At the r²SCAN+U level, MnAlSiO5 (Pnnm) shows a number of 3d electrons per manganese atom in filled states of 4.9, a band center ε_3d − E_VBM of occupied Mn states of -3.43 eV, a number of 3p electrons per aluminum atom in filled states of 0.7, a band center ε_3p − E_VBM of occupied Al states of -4.77 eV, a number of 3p electrons per silicon atom in filled states of 0.9 and a band center ε_3p − E_VBM of occupied Si states of -5.27 eV.
At the r²SCAN level, SrPt₂GaGe (P4/nmm) shows a reflectivity for light of wavelength 450 nm of 49 %, a reflectivity for light of wavelength 550 nm of 57 %, a reflectivity for light of wavelength 633 nm of 65 % and a reflectivity for light of wavelength 650 nm of 66 %.
At the r²SCAN+rVV10 level, C12H14Cl2N2OS (P-1) shows a ΔHf of -0.17 eV atom⁻¹.
At the r²SCAN level, BaRhPt2Ga4 (R-3m) shows a reflectivity for light of wavelength 450 nm of 37 %, a reflectivity for light of wavelength 550 nm of 50 %, a reflectivity for light of wavelength 633 nm of 55 % and a reflectivity for light of wavelength 650 nm of 56 %.
According to r²SCAN, Sc₈PdIn₃ (P6₃mc) has a magnitude of CQ(In) of 84.3 MHz and a highest ν_NQR(In) of 13.5 MHz.
According to r²SCAN+U, CoF₃ (C222) has a shortest Co–F bond length of 1.83 angstrom.
At the r²SCAN+U level, Sr₂YWO₆ (C2/m) shows a calculated Eg (direct) of 1.39 eV and a bandgap calculated with spin–orbit coupling (SOC) of 1.31 eV.
According to r²SCAN, MnFePt₂ (Cmmm) has a maximum spin moment within an atomic sphere of 3.98 Bohr magnetons.
At the HSE level, Na₃Bi₂ScS₆ (C2/m) shows a calculated VBM–CBM gap of 2.56 eV.
At the r²SCAN level, MnFe₂Ir (P4/mmm) shows an unscreened Drude plasma energy of 3.91 eV, a minimum principal-axis bare plasma energy ħω_p,min of 3.66 eV, a lowest plasmon excitation energy of 22.75 eV, a solar absorptance of an opaque sample of 37 %, a visible transmittance T_vis at a film thickness of 10 nm of 9 % and a width of the energy range where the principal components of Re ε differ in sign of 0.00 eV.
According to r²SCAN+rVV10, Rb₂Te₅ (C2/m) has an energy separation ΔE to the next valence band of 0.87 eV.
According to r²SCAN+rVV10, Ga₂Br₂Cl (P1̄) has an in-plane electron mass of 0.88 m_0, an electron effective mass mn* (density of states) of 0.96 m_0, a NC (300 K) of 2.4e+19 cm⁻³, an energy separation to the next conduction band of 1.24 eV, a valence-band hole effective mass of 0.76 m_0 and a hole effective mass parallel to the layers of 0.96 m_0.